Calculated properties

P at the Σ7 (0001) twist grain boundary in hcp Ru, most stable interstitial site, one solute atom per 1.33 nm² / r²SCAN (remark: this method missed its lab check) / energy of the segregated solute minus that of the solute on a substitutional site in bulk Ru: 0.02 eV